The (001) surface plane of monoclinic gold indium antimonide AuIn2Sb2 [P2/c] (d_slab = 5.7 Å) was studied in PET-OMAD-S (machine-learned potential), where its E_surf equals 0.35 J m⁻².
The (10-10) surface of MnFeTe2 [P-3m1] (14.1 Å film) was studied in PBEsol, where its E_surf equals 0.77 J m⁻².
Within rigid-ion Morse (force field), the (110) surface plane of rutile germanium oxide [P42/mnm] (d_slab = 12.5 Å) is found to have an E_surf of 1.90 J m⁻².
The (11-20) surface plane of trigonal Zn2SeTe [P3m1] (d_slab = 4.1 Å) was studied in LDA (remark: doubtful: it includes the strain energy of another functional's geometry), where its E_surf equals 0.42 J m⁻².